DFT results

a-InGaZnO4 (low density, 5.53 g/cc), O atom (bonded to 3 In and 1 Zn at 2.12 to 2.18 Å), melt-quench model no. 6, without defects
functional: r2SCAN with semicore states
remark: such values missed their lab check; a learned potential made the glass
electric quadrupole coupling constant C_Q of the O-17 nucleus: 2.54 MHz